Computed values

Q: What does DFT (PBEsol) give for a neutral fluorine interstitial in ScMoO$_4$F [C2/m, no. 12] (28-atom host supercell, chemical potentials taken from the elemental phases)?
A: The E$_f$ is -0.15 eV.

Q: What does MS-PBEl give for an ordered PdSe$_{0.5}$S$_{1.5}$(100) slab [P2$_1$, no. 4] (t$_{film}$ = 11.5 Å) (remark: doubtful: it includes the strain energy of another functional's geometry)?
A: The surface energy γ is 0.50 J/m².

Q: What does DFT (PBEsol) give for a neutral titanium monovacancy (site 1 of 2) in Zr$_2$Ti$_2$CrN$_5$ [I4mm, no. 107] (periodic cell with 50 atoms) (remark: not the ground state; doubtful)?
A: The total magnetization of the cell is 12.05 μ_B.

Task: estimate the DFT (r2SCAN) result for the (001) surface of Hf2TiO6 [P42/mnm] (14.0 Å film).
Answer: ionization energy 4.93 eV

Task: estimate the optB86b-vdW result for an antimony dopant on a tantalum site in tantalum disilicide [P3$_2$12, no. 153] (1-in-9 replacement) (remark: doubtful: it includes the strain energy of another functional's geometry).
Answer: substitution energy 5.37 eV

Q: What does DFT (r2SCAN) give for a Ba$_4$PdCuZn$_2$(11$\bar{2}$0) slab [P$\bar{6}$m2, no. 187] (t$_{film}$ = 6.7 Å)?
A: The surface energy γ is 0.51 J/m².

Task: estimate the r²SCAN+SOC result for Mo substituting for Cr in V2CrMn [P4/mmm] (1 in 8).
Answer: average DOS within approximately ±0.4 eV of the Fermi level 0.611 states/eV per atom

Q: What does MACE-MPA-0 (machine-learned potential) give for an ordered Ba$_{0.5}$Sr$_{0.5}$Al(110) slab [Cmcm, no. 63] (t$_{film}$ = 8.8 Å)?
A: The surface energy γ is 0.49 J/m².

Task: estimate the hybrid DFT (HSE06) result for Ag$_4$Au$_4$Ga$_2$Sb [C2/m, no. 12].
Answer: average volume per atom 18.2 Å3/atom

Task: estimate the SevenNet-l3i5+D3(BJ) (machine-learned potential) result for HfSe5 [Cmcm].
Answer: heat of formation -0.63 eV atom⁻¹

Task: estimate the hybrid DFT (HSE06) result for BiGaSe$_3$ [P2$_1$/m, no. 11].
Answer: calculated E$_{gap}$ 1.04 eV

Task: estimate the DFT (r2SCAN) result for a zirconium dopant on a tantalum site in TiTaCo$_2$Al$_4$ [P4mm, no. 99] (1-in-4 replacement).
Answer: average DOS within approximately ±0.4 eV of the Fermi level 0.641 states/eV per atom